Simulation summary

Within PBEsol on r²SCAN geometries, the coherent twin boundary on (112) in Mo [Im-3m] (remark: not checked against measurements) is found to have a planar fault energy of 586 mJ/m².
substitutional As on Si sites at the (011) twin boundary of MnP-type NiSi (replacing silicon 2.0 Å from the grain-boundary plane, one solute atom for every 0.66 nm²) was studied in DFT (r2SCAN) (remark: not checked against measurements), where its segregation energy from substitutional solution in the NiSi bulk (negative when the solute is bound) equals -0.09 eV.
Within PBE0-D3(BJ), the gas-phase reaction SiH3(hmds) → SiH3 + hmds (hmds: bis(trimethylsilyl)amido) is found to have a d_reactant(Si-N), leaving ligand of 1.730 Å, a total Wiberg-Mayer bond order to the leaving ligand of 0.88, a compliance-based force constant of the bond that breaks of 393 N/m, a total Bader charge of the departing ligand in the reactant complex of -0.77 e and an electronic dissociation energy with fragments kept at their geometries in the reactant of 458 kJ/mol.
Within DFT (r2SCAN), W_Ga with added H near the a-Al₂O₃/a-InGa₃Zn₂O₈ interface (at a depth of 6.3 Å in amorphous InGa₃Zn₂O₈ from interface 1) (remark: one site in one model; includes a wider rearrangement of the stack; an unsure charge correction; not checked against measurements) is found to have a reaction energy for defect passivation using H₂ molecules as source or sink of atoms, Fermi level at the middle of the amorphous InGa₃Zn₂O₈ band gap (exothermic negative) of -2.41 eV.
Within r²SCAN on HSE06 geometries, a substitutional boron impurity at the silicon site in zircon-type hafnium silicate (charge 0, spin 1/2, about Cs symmetry, nucleus: B with 4 O at 1.45 to 1.63 Å, part of the defect, 1.63 Å from the atom with the most spin) (remark: in a test radical the isotropic part was over 25% off the all-electron value) is found to have an isotropic ¹¹B hyperfine coupling constant of -15.7 MHz and an axial part b of the boron-11 hyperfine tensor (where A∥ = a + 2b) of 2.16 MHz.
Within binary-encounter-Bethe (BEB) theory on Hartree-Fock orbitals with an ωB97M-V threshold, gaseous HfEt(NMe2)3 (name: tris(dimethylamido)(ethyl)hafnium) (remark: not checked against measurements; Hartree-Fock's electronic state may differ from DFT's) is found to have a total electron impact ionisation cross-section at 8 eV of 0.0151 Å², a total electron impact ionisation cross-section at 10 eV of 0.669 Å², a total electron impact ionisation cross-section at 12 eV of 1.92 Å², a total electron impact ionisation cross-section at 15 eV of 4.71 Å², a total electron impact ionisation cross-section at 20 eV of 11.7 Å² and a total electron impact ionisation cross-section at 30 eV of 22.2 Å².
a single fluorine atom on the (0001) face of ruthenium was studied in DFT (PBEsol) (remark: the same calculation in r2SCAN+rVV10 missed its lab check on barriers), where its minimum activation energy for surface diffusion by hopping equals 0.097 eV.
a free-standing (111) slab of polar orthorhombic (Pca21) Hf₀.₅Zr₀.₅O₂ with 5 cation layers (polar direction c, Hf/Zr/Hf/Zr plane sequence, per 45 Å² cell the positive face gains 1 Cl⁻ and the negative face an equal number of H⁺) was studied in r²SCAN+rVV10 (remark: not checked against measurements), where its average bond length d_avg in cation layer 1 counted from the face on the positive side of the polarization equals 2.157 Å, its average bond length d_avg in cation layer 2 counted from the face on the positive side of the polarization equals 2.139 Å, its average bond length d_avg in cation layer 3 counted from the face on the positive side of the polarization equals 2.140 Å, its average bond length d_avg in cation layer 4 counted from the face on the positive side of the polarization equals 2.139 Å and its average bond length d_avg in cation layer 5 counted from the face on the positive side of the polarization equals 2.119 Å.
the gas-phase reaction GaHCl2 → GaCl2 + H was studied in a collision-limit estimate on CCSD(T)//PBE0-D3(BJ) (remark: not checked against measurements), where its upper-bound log10 k(p→∞) at 200 °C, with k in s⁻¹ equals -19.8, its upper-bound log10 k(p→∞) at 300 °C, with k in s⁻¹ equals -13.4 and its upper-bound log10 k(p→∞) at 400 °C, with k in s⁻¹ equals -9.0.
Within DFT (r2SCAN), a complex of a substitutional sulfur impurity at the oxygen site and a substitutional aluminum impurity at the silicon site in low quartz (silica) (defect charge of +1) (remark: such values missed their lab check) is found to have an initial-state O 1s BE shift vs. pristine bulk (one atom, 3.3 Å from defect center) of 2.76 eV, an initial-state Si 2p BE shift vs. pristine bulk (one atom, 3.4 Å from defect center) of 0.23 eV, an initial-state O 1s BE shift vs. pristine bulk (one atom, 3.4 Å from defect center) of 1.37 eV, an initial-state O 1s BE shift vs. pristine bulk (one atom, 3.5 Å from defect center) of 1.03 eV, an initial-state O 1s core-level binding energy shift relative to pristine bulk for an atom 4.1 Å from the defect center (3rd highest value among 3 inequivalent site types at that distance) of 0.58 eV and an O 1s BE shift vs. defect-free bulk in the initial-state approximation (single atom 4.1 Å from the defect centre, 2nd highest in value of 3 environments at this distance) of 1.00 eV.
tetragonal (P42/nmc) Hf0.5Zr0.5O2 with Ge on 9.38% of the cation sites (stress-free, one quasi-random Zr15Hf14Ge3O64 cell) was studied in DFT (PBEsol) (remark: the same calculation in r2SCAN+rVV10 missed its lab check), where its energy relative to the polar o-phase (Pca2_1) equals -12.4 meV per formula unit.
Within DD-r²SCAN + one-dimensional multiphonon theory with HSE06 coupling, a complex of an oxygen interstitial and a hydrogen interstitial in beta-silicon nitride [#176] (M_tot = 1 μ_B at q = -2, M_tot = 0 μ_B at q = -3, metastable state at q = -2) (remark: one charge is never the lowest (negative U); the pair isn't bound at some charges; the repulsion is overstated; such values missed their lab check badly, and real capture can be far faster) is found to have a direct multiphonon electron capture cross-section at 300 K, charge state -2 of 4.1e-24 cm².